Calculated properties

## H2O* → OH* + H* on Ru(0001) precovered with 1.3 hfac nm⁻², 1.59 nm² cell, hfac: hexafluoroacetylacetonate
harmonic transition-state theory on optB88-vdW//rev-vdW-DF2 results
remark: the same calculation in rev-vdW-DF2 missed its lab check on clean surfaces' barriers; the barrier may be too high, as the path starts above the reactants' lowest state; any barrier to entering the layer is left out
common logarithm of the reaction probability per surface collision from the gas phase at 300 °C, layer blocking not included: -3.5

## HCOOH* dissociating into CHOH* and O* on Mo (110) precovered with 1.1 methylbenzene per square nanometre, cell cross-section 1.75 nm^2
harmonic transition-state theory on optB88-vdW//rev-vdW-DF2 results
remark: the same calculation in rev-vdW-DF2 missed its lab check on clean surfaces' barriers; any barrier to entering the layer is left out
common logarithm of the reaction probability per surface collision from the gas phase at 300 °C, layer blocking not included: 0.0